Computed values

CaCdO2 in Pmmn | HSE06 hybrid DFT | magnetization M: 0.00 μB per atom
O28Rb6V11 in Pm, no. 6 | r²SCAN+U (remark: the magnetic order is undecided) | magnetization M: 0.11 μB per atom
BaCaI4 in P212121, no. 19 | HSEsol | magnetization M: 0.00 μB per atom
Fe23Hf9Zr4 in C2/m, no. 12 | r2SCAN meta-GGA | magnetization M: 1.15 μB per atom
MnNiPd in Imm2 | DFT (PBE) | magnetization M: 0.00 μB per atom
BrY in C2/m, no. 12 | r²SCAN+D4 | magnetization M: 0.14 μB per atom
La3LiMnO8Sr in Amm2, no. 38 | r²SCAN+U | magnetization M: 0.00 μB per atom
BiCsPt in P213, no. 198 | r2SCAN meta-GGA | magnetization M: 0.00 μB per atom
AuK3Mn2O4 in P4/mmm, no. 123 | r2SCAN meta-GGA | magnetization M: 0.00 μB per atom
Mo3O8Zn2 in P3m1, no. 156 | r2SCAN meta-GGA | magnetization M: 0.00 μB per atom
CrMn3O6 in Ia-3, no. 206 | r²SCAN+U | magnetization M: 1.50 μB per atom
BaNiSi3 in I4mm, no. 107 | r2SCAN meta-GGA | magnetization M: 0.00 μB per atom
AsP2SbSe6 in P1, no. 1 | r²SCAN+rVV10 | magnetization M: 0.00 μB per atom
Cu8K3Se6 in C2/m, no. 12 | DFT (PBE) | magnetization M: 0.00 μB per atom
Be2IrLaRu2 in Cmmm, no. 65 | r2SCAN meta-GGA | magnetization M: 0.00 μB per atom
AlCdLu in P-6m2, no. 187 | r2SCAN meta-GGA | magnetization M: 0.00 μB per atom